Computed values

CoCu2Sn4 (space group C2/m)
functional: HSE12
DOS within ~0.2 eV of E<sub>F</sub>: 0.238 states/eV per atom